Formula & Symmetry & Functional & Heat of formation [eV atom⁻¹] \\
\hline
monoclinic NaCa$_2$MnCl$_8$ & P2/m & r2SCAN+U+rVV10 & -2.09 \\
NbCoGa & P63/mmc & r2SCAN meta-GGA & -0.25 \\
Pd3InP & P1 & r2SCAN meta-GGA & -0.49 \\
monoclinic PdPt$_8$B$_5$ & C2/m & r2SCAN meta-GGA & -0.21 \\
monoclinic KLiVF$_6$ & C2 & r2SCAN+U & -3.15 \\
tetragonal CaAu$_2$S$_2$ & I4$_1$/amd & r2SCAN meta-GGA & -0.97 \\
orthorhombic chromium tetraboride & Immm & r2SCAN meta-GGA & -0.26 \\
tetragonal La$_4$MgPd$_{15}$ & P4/mmm & r2SCAN meta-GGA & -0.74 \\
monoclinic HoPaS$_4$ & P2/m & r2SCAN+rVV10 & -2.00 \\
CsErHgS3 & Cmcm & r2SCAN+rVV10 & -1.53 \\
orthorhombic Pd$_4$ZnAl & Pnma & r2SCAN meta-GGA & -0.62 \\
tetragonal CaYPd$_5$Si$_2$ & P4/mmm & r2SCAN meta-GGA & -0.86 \\
orthorhombic Ba$_3$Ag$_2$Al$_9$ & Immm & r2SCAN meta-GGA & -0.18 \\
triclinic copper pyrovanadate & P$\bar{1}$ & r2SCAN meta-GGA & -1.88 \\
tetragonal AgCuF$_3$ & I4/mmm & r2SCAN meta-GGA & -1.54 \\
orthorhombic NiPd$_6$Au$_5$ & Immm & r2SCAN meta-GGA & -0.06 \\
orthorhombic Ni$_{14}$CuGe & Amm2 & r2SCAN meta-GGA & -0.01 \\
monoclinic SrNiGa & C2/m & r2SCAN meta-GGA & -0.31 \\
orthorhombic Y$_3$Rh & Cmcm & r2SCAN meta-GGA & -0.48 \\
Hf6NiAl2 & P-62m & r2SCAN meta-GGA & -0.37 \\
rhombohedral Ag$_3$TeSe & R32 & r2SCAN meta-GGA & -0.07 \\
La2PdIn & P4/mmm & r2SCAN meta-GGA & -0.69 \\
orthorhombic C$_5$H$_{11}$NO$_2$ & Pnma & r2SCAN+rVV10 & -0.34 \\
rhombohedral K$_3$VO$_3$Se & R3c & r2SCAN meta-GGA & -2.15 \\